Simulation summary

1. unsupported 6-cation-layer (111) slab cleaved from ferroelectric o-Hf0.5Zr0.5O2 (Pca21), polar axis c, Hf and Zr in alternate planes, with 1 × (OH⁻ added on the positive face and H⁺ added on the negative face), doped with 2 N for O and 1 O vacancy per 45 Å² cell, dopants in the outermost cation layer at the polarization's negative face: one-shot HSE06 on r2SCAN+rVV10 orbitals and geometries (remark: not checked against measurements; includes a lasting rearrangement of the host; sensitive to the arrangement of H; the k-mesh can miss a band edge) IP of the P+ surface 6.91 eV, IP (P⁻ surface) 6.58 eV, P+ surface electron affinity 2.13 eV, EA of the negatively polarized surface 1.79 eV, calculated bandgap energy (counting any surface states) 4.8 eV